At the r2SCAN level, Al5Rh4Fe (space group P4/mmm) shows a cell volume per atom of 13 Å^3/atom.
At the HSE06 level, Ga2Si2O7 (space group C2/c) shows a calculated energy gap of 5.9 eV.
At the r2SCAN level, Ca2O2F2 (space group C2/m) shows a shear modulus μ of 45 GPa and an elastic modulus of 116 GPa.
At the r²SCAN+rVV10 level, AlTb4Te3 (space group P2/c) shows a cell volume per atom of 29 Å^3/atom.